Q: What does revPBE give for the (110) surface of zinc-blende SiGe (space group F-43m) (3.9 Å film, hydrogen-capped)?
A: The ionisation energy is 4.9 eV.

Q: What does DFT (LDA) give for the (11-20) surface of InAl2Sb3 (space group P3m1) (8.8 Å film)?
A: The ionisation energy is 5.0 eV.